{"compound": "Sr4Ti4O11", "space_group": "Amm2", "method": "r2SCAN", "shortest Ti–O distance [Å]": 1.89, "shortest Sr–O distance [Å]": 2.66}
{"compound": "Sr2Ru7O18", "space_group": "P-1", "method": "r2SCAN", "shortest Ru–O distance [Å]": 1.82, "shortest Sr–O distance [Å]": 2.60}
{"compound": "USeCl", "space_group": "P-1", "method": "r²SCAN+rVV10", "shortest U–Cl distance [Å]": 2.89, "shortest U–Se distance [Å]": 2.93}
{"compound": "PdPtTe", "space_group": "C2/m", "method": "r²SCAN+rVV10", "shortest Pd–Pd bond length [Å]": 2.64, "shortest Pt–Te distance [Å]": 2.65}
{"compound": "CaPdF6", "space_group": "R-3", "method": "r2SCAN", "shortest Pd–F distance [Å]": 1.91, "shortest Ca–F distance [Å]": 2.27}
{"compound": "Sr5Ta4O15", "space_group": "P-3c1", "method": "r2SCAN", "shortest Ta–O distance [Å]": 1.86, "shortest Sr–O distance [Å]": 2.55}
{"compound": "β-lutetium pyrosilicate", "method": "r2SCAN", "shortest Si–O distance [Å]": 1.62, "shortest Lu–O distance [Å]": 2.20}
{"compound": "Li4BaZn3F12", "space_group": "R32", "method": "r2SCAN", "shortest Li–F distance [Å]": 1.78, "shortest Zn–F distance [Å]": 2.00, "shortest Ba–F distance [Å]": 2.62}